With hybrid DFT (HSE06), we obtain for the (211) surface of Li6O(PO4)Br (F-43m) (ending in Br (out of O2PBr) over Li, O and 2 Li, from the bulk band edges) an electron affinity (EA) of 0.81 eV.

Calculations on the (110) surface plane of YNi4Al8 (I4/mmm) (terminated by a half-occupied layer of YNi2 over 2 Al) with DFT (r2SCAN) yield an isotropic part of the surface stress tensor (positive for tension) of 1.3 N/m.

With DFT (r2SCAN), we obtain for a neutral missing Si atom (v(Si)) in LaIrSi3 (I4mm) (Wyckoff position 2a at (0, 0, 0.59), Si-rich limit) a formation energy before relaxation of 2.15 eV and a ΔM_tot of 0.0 μ_B.

With r²SCAN+rVV10 with HSE06 band edges, we obtain for F on S's site in Ge4SeS3 (P-1) (site 2i at 0.3 0.81 0.85, in the growth that favours it most) a formation energy (EF = Eg/2) of 1.31 eV.

With hybrid DFT (HSE06), we obtain for the (001) surface of Zn2OS (I-42d) (ending in half a plane of Zn over OS, from the bulk band edges) an ionization potential (IP) of 6.17 eV.

Calculations on the (11-20) surface plane of Sr3CaMnO6 (R-3c) (terminated by 2 Sr over 2 O, from the bulk band edges) with hybrid DFT (HSE06) yield an ionization potential (IP) of 4.49 eV.

With DFT (r2SCAN), we obtain for a neutral missing Hg atom (v(Hg)) in Mg2HgS3 (Fdd2) (Hg-rich regime) a ΔM_tot of 0.0 μ_B.

Calculations on Sm on K's site in K3VO3S (P21/m) (site 2e at 0.72 0.25 0.22) with r²SCAN with HSE06 band edges (remark: further charges may be stable) yield a spectral width of the emission at room temperature (h⁺ capture, initial q = +1) of 0.44 eV.

With DFT (r2SCAN), we obtain for the (112) surface plane of Cu3SiO4 (I-42m) (terminated by 3 O over Cu3Si) a vacuum work function of 5.31 eV.

With hybrid DFT (HSE06), we obtain for Si-vacancy-assisted migration of Si-site N in Si (silicon) (neutral, unpaired electrons: 1) (remark: The program warned of excitonic_instability at the lowest form or on the highest hop, so an electronic state may not be the lowest) an E_mig for 3D diffusion of 3.28 eV and a maximum saddle-point energy of jumps in which the solute moves of 3.28 eV.

With DD-RSH-CAM, we obtain for a Ta-on-Lu antisite defect (Ta(Lu)) in fergusonite lutetium tantalate (C2/c) a transition level ε(+2/+1) measured from the VBM of 4.46 eV and a transition level ε(+2/+1) measured down from the CBM of 2.48 eV.

With r²SCAN+U, we obtain for Ba2CoB6O12 (R-3) a ΔE_hull of 6 meV/atom and a density of 4.07 g/cc.

With hybrid DFT (HSE06), we obtain for a pair made of Ga incorporated on the Al sublattice and B incorporated on the Al sublattice (Ga(Al)–B(Al)) in AlN (aluminum nitride) (remark: shallow levels aren't counted) a highest stable charge state of 1 e and a lowest stable charge state q_min of 0 e.

With r²SCAN+rVV10 with HSE06 band edges, we obtain for F incorporated on the Se sublattice (F(Se)) in Ag2Al2Te3Se (C2) a transition level ε(+1/−1) measured from the VBM of 1.01 eV and a transition level ε(+1/−1) measured down from the CBM of 1.06 eV.

Calculations on a native Mg interstitial (Mg(i)) in LiMg2RuH7 (P6_3/mmc) with r²SCAN with HSE06 band edges (remark: further charges may be stable) yield a number of unpaired electrons (q = +2) of 0.00, a number of unpaired electrons (q = +1) of 1 and a number of unpaired electrons (q = 0) of 0.00.

Calculations on a pair made of a missing O atom and N incorporated on the O sublattice (v(O)–N(O)) in monoclinic zirconium dioxide (P2_1/c) with hybrid DFT (HSE06) (remark: the host may rearrange around N_O–v_O(+7); N_O–v_O(+7) may not be converged) yield a pairing energy ((N(O)-v(O))⁺⁷ from N(O)⁺⁵ + v(O)⁺², energy released on pairing) of -0.90 eV.

With DFT (r2SCAN), we obtain for the (110) surface plane of Ti4MoC4 (I4/m) (terminated by TiC over C and, on the other side, terminated by Mo over TiC) an average surface formation energy of 2.92 J m-2 and a mean direction-averaged surface stress (tensile positive) of 0.9 N/m.

With r²SCAN+rVV10, we obtain for Bi2GeS4 (R-3m) a ΔE_hull of 68 meV/atom, a cohesion energy of 3.41 eV/atom, a density of 6.05 g/cc and an E_form (SOC) of -0.254 eV/atom.

With DD-RSH-CAM, we obtain for Cu vacancy in Cu2InAlS4 (I-4) (site 2c at 0 0.5 0.25) a transition level ε(0/−1) measured from the VBM of 0.14 eV and a transition level ε(0/−1) measured down from the CBM of 2.58 eV.

With DFT (r2SCAN), we obtain for the (0001) surface of ZrIr3B4 (P63/m) (ending in ZrIr3B3 over B and, on the other side, ending in B over ZrIr3B3) an average surface formation energy of 2.33 J m-2 and a mean direction-averaged surface stress (tensile positive) of 3.7 N/m.

With hybrid DFT (HSE06), we obtain for the (0001) surface of NaBe4SbO7 (P63mc) (ending in Sb over 4 O, from the bulk band edges) an ionization potential (IP) of 6.79 eV.

With r²SCAN+rVV10 with HSE06 band edges, we obtain for S vacancy in Ag2In2Te3S (C2) a number of unpaired electrons (q = 0) of 0.00 and a number of unpaired electrons (q = -1) of 1.

Calculations on Ca on Ag's site in Ag2SO3 (P21/c) (site 4e at 0.07 0.02 0.2, in the growth that favours it most) with r²SCAN with HSE06 band edges (remark: further charges may be stable) yield an E_f(q = +1, EF = E_VBM) of 1.04 eV and an E_f(q = -1, EF = E_VBM) of 6.30 eV.

With DFT (r2SCAN), we obtain for the (102) surface plane of LaRhAl6 (P4/mmm) (terminated by Al over 2 Al) a surface energy of 1.22 J m-2.

With DFT (r2SCAN), we obtain for the (001) surface plane of SrZn4Ge3 (P4/mmm) (terminated by a half-occupied layer of Sr over Ge) a surface energy of 0.82 J m-2.

With DFT (r2SCAN), we obtain for the (100) surface plane of NaAuO2 (sodium aurate) (Cmcm) (terminated by NaAuO2 over NaAuO2) a surface energy of 0.29 J m-2.

Calculations on a missing Se atom (v(Se)) in β-gallium selenide with r²SCAN+rVV10 with HSE06 band edges yield a number of unpaired electrons (q = 0) of 0.00, a number of unpaired electrons (q = -1) of 1 and a number of unpaired electrons (q = -2) of 0.00.

With DFT (r2SCAN), we obtain for the (110) surface plane of Sc2Ti2O7 (C2/m) (terminated by O over O and Sc) a surface energy of 1.26 J m-2.

With r²SCAN+U, we obtain for a random solid solution of Zn(VxAl1−x)2O4 (x = 0.75) (I4_1/a) a mean nearest-neighbour V–O distance of 2.02 Å and a mean nearest-neighbour Al–O distance of 1.92 Å.

With r²SCAN with HSE06 band edges, we obtain for a native N interstitial (N(i)) in NaPO3NH3 (monosodium phosphoramidate) (P6_3) a zero-phonon line for hole capture in charge state -1 of 3.67 eV, a lattice reorganization energy λ (h⁺ capture, initial q = -1) of 2.14 eV, a mean phonon energy ħω for hole capture at q = -1 of 83 meV, a S (Huang–Rhys, lower bound) for h⁺ capture at q = -1 of 25.9, a classical hole capture barrier from the configuration coordinate diagram (initial charge -1) of 0.27 eV and a PL peak position for radiative hole capture by the -1 charge state of 1.53 eV.

Calculations on a missing Br atom (v(Br)) in SrBiO2Br (Cmcm) with hybrid DFT (HSE06) (remark: further charges may be stable) yield a transition level ε(+1/0) measured from the VBM of 3.33 eV, a transition level ε(+1/0) measured down from the CBM of 0.93 eV, a transition level ε(0/−1) measured from the VBM of 3.90 eV and a transition level ε(0/−1) measured down from the CBM of 0.36 eV.

Calculations on the (001) surface plane of NiPt3 (I4/mmm) (terminated by 2 Pt over NiPt) with DFT (r2SCAN) yield a vacuum work function of 5.64 eV.